First-principles data

Cl-covered Rh(100) at a coverage of 7.0 Cl atoms/nm², starting from the clean surface, 1.15 nm² surface cell
functional: r²SCAN+rVV10
remark: from a provisional projection; its electronic state is in doubt; r2SCAN+rVV10's magnetism here may be an artefact
baseline mean ICOHP per surviving Rh–Rh back bond, prior to modification, surface Rh that goes on to bond 2 added Cl: -1.33 eV
final-state average ICOHP of the unbroken back bonds to Rh of surface Rh atoms having 2 added Cl neighbours: -1.19 eV